First-principles data

Sn2ZnBi2 [I4/mmm]; PET-OMat-S (machine-learned potential); formation energy: 0.24 eV/atom
C8H4N2 [P2_1/c]; rVV10; formation energy: 0.05 eV/atom
Np3Te4 (neptunium telluride) [I-43d]; DFT (r2SCAN); formation energy: -1.36 eV/atom
MgSn2Sb2 [Cmc21]; DFT (PBEsol); formation energy: -0.08 eV/atom
V3WP4O20 [P2]; PBE+U; formation energy: -2.47 eV/atom
intermetallic Hf8NiAu3 [P4/mmm]; DFT-LDA (remark: doubtful: it includes the strain energy of another functional's geometry); formation energy: -0.40 eV/atom
intermetallic NiAg [Pmma]; MACE-MPA-0 (machine-learned potential); formation energy: 0.28 eV/atom
PdNi3B2 (palladium nickel boride) [Fmm2]; DFT (r2SCAN); formation energy: -0.17 eV/atom
SrGeCl6 [R-3m]; hybrid DFT (HSE06) (remark: doubtful: it relaxed to a cell whose proportions differ from the given one's by over 8%); formation energy: -1.44 eV/atom
silicon dioxide [Fd-3m]; DFT (r2SCAN); formation energy: -3.04 eV/atom; vs experiment: formation enthalpy = -905.5 kJ/mol (high cristobalite, 298 K)
KCd2Hg2As3 [R-3m]; PET-MAD-S 1.6 (machine-learned potential); formation energy: -0.23 eV/atom
IrNiCu3Al5 [P4mm]; DFT (PBEsol); formation energy: -0.44 eV/atom
HfZnPd6 [P4/mmm]; PET-OMat-S (machine-learned potential); formation energy: -0.62 eV/atom
intermetallic CuSn4 [P3_121]; DFT (r2SCAN); formation energy: 0.16 eV/atom
Fr2Pd2Br3Cl3 [R-3m]; PET-MAD-S 1.6 (machine-learned potential); formation energy: -1.33 eV/atom
MoTaSeTe3 [P3m1]; r²SCAN+rVV10 (remark: doubtful: it includes the strain energy of another functional's geometry); formation energy: -0.47 eV/atom
Ga3Al3P4Sb2 [P3m1]; hybrid DFT (HSE06); formation energy: -0.41 eV/atom
intermetallic Sr5Pd [P4/mmm]; DFT-LDA; formation energy: -0.21 eV/atom
Zr2Pt2S6TeSe [P1]; HSE06+D3(BJ) (remark: doubtful: it includes the strain energy of another functional's geometry); formation energy: -1.06 eV/atom
Sr4CuAuSb2 (strontium copper gold antimonide) [P4/mmm]; optB88-vdW; formation energy: -0.89 eV/atom
NpSbTe [P4/nmm]; DFT (r2SCAN); formation energy: -1.11 eV/atom
hexagonal tantalum diboride; DFT-LDA; formation energy: -0.72 eV/atom; vs experiment: formation enthalpy = -50 kcal/mol (298 K)
Y4ZrN5 (yttrium zirconium nitride) [I4/m]; DFT (PBEsol); formation energy: -1.88 eV/atom
Rh5Co7 [P3m1]; DFT-LDA (remark: doubtful: it includes the strain energy of another functional's geometry); formation energy: 0.10 eV/atom
intermetallic Zr3Pd3Al2Ga [Amm2]; WC (remark: doubtful: it includes the strain energy of another functional's geometry); formation energy: -0.79 eV/atom
Pb3CdSeTe3 [Cm]; WC (remark: doubtful: it includes the strain energy of another functional's geometry); formation energy: -0.36 eV/atom
GeBi2Se2Te2 [R-3m]; PET-OMAD-S (machine-learned potential) (remark: doubtful: it relaxed to a cell whose proportions differ from the given one's by over 8%); formation energy: -0.06 eV/atom
Mn7S2Te5 [R3m]; DFT (PBEsol); formation energy: 0.03 eV/atom
intermetallic UCo2Ni2In [P-4m2]; SevenNet-0 (machine-learned potential); formation energy: -0.17 eV/atom
Ni4SiGe [Pmn2_1]; r²SCAN+rVV10; formation energy: -0.40 eV/atom
intermetallic WNi4Al3 [I4/mmm]; RPA@r²SCAN; formation energy: -0.34 eV/atom
CeIrGe3 (cerium iridium germanide) [I4mm]; DFT-LDA (remark: doubtful: it includes the strain energy of another functional's geometry); formation energy: -0.65 eV/atom